DFT results

- NbVN2 (Pmm2), -1.5% uniaxial strain along [100], other dimensions held: PBEsol density of electronic states g(E) within roughly 0.4 eV on either side of the Fermi level 0.183 states/eV per atom, E_strained − E_unstrained 4.323 meV/atom, uniaxial stress σ (positive in tension) -9.552 GPa
- Ge4Si (C2/m), -0.8% biaxial strain in the (100) plane: Tersoff (force field) mean atomic volume 21.8 Å³ per atom
- HfTiO4 (I-4m2), +2.4% biaxial strain in the (001) plane: GW (G0W0 from PBE) calculated band-gap energy 3.72 eV [observed: HfTiO4 (orthorhombic, Pbcn): optical gap = 3.42 eV (nanostructure, nanocrystalline sputtered film, allowed indirect transition, optical transmission)]
- CrCoBr4 (Cmmm): PBE net spin moment 0.17 μ_B/atom